(2,4-dimethylpentadienyl)(ethylcyclopentadienyl)ruthenium adsorbed on amorphous SiO2 with 4.1 Si-CH3 per nm², coverage 0.69 per nm², intact by HSE06-D3//r²SCAN+rVV10 (remark: not checked against measurements; one small patch, and a learned potential made the glass) -> adsorption energy (negative if bound) -0.81 eV